formula & symmetry & functional & frequency of the lowest Γ-point optical mode (negative values denote imaginary frequencies) [cm⁻¹] \\
\hline
SrLi2Ag & Cmcm & HSE06 & 44.02 \\
RuCo3CuAl3 & P4mm & MACE-MPA-0 (machine-learned potential) & 98.74 \\